With r²SCAN ΔSCF on r²SCAN+rVV10 geometries, we obtain for a surface Zn atom (bonded to 4 O; 2.6 Å below the adsorbate-free surface's top heavy atom) beside intact adsorbed ZnCl2 on am-InGaZnO₄ with a surface OH concentration of 6.9 per nm² (coverage 0.86 per nm²) (remark: its lab check passed, but had no case like this; one small patch, and a learned potential made the glass; the surface is metastable, as it has a lower form; a bond of the surface opens) a Zn 2p3/2 core-level shift with respect to the substrate line of 0.04 eV, a Zn 2p3/2 BE shift from the substrate line (initial-state part only) of -0.18 eV and a final-state relaxation term in BE(Zn 2p3/2) − BE(substrate Zn 2p3/2) of 0.22 eV.